{"compound": "Ca2Li2SiTe", "space_group": "Pmc21, orthorhombic", "method": "hybrid DFT (HSE06)", "theoretical minimum direct band gap [eV]": 0.55}